First-principles data

Task: estimate the transition-state theory on r2SCAN+rVV10 result for W_1 on Cu(110) (remark: this method missed its lab check on barriers; the adatom is metastable, as it's lower once it enters or rearranges the surface; functionals disagree on its spin; the prefactor is assumed, and may be tenfold off).
Answer: Γ_hop per path in the easiest direction at 25 °C 6e+10 s⁻¹ and Γ_hop per path in the easiest direction at 100 °C 1.3e+11 s⁻¹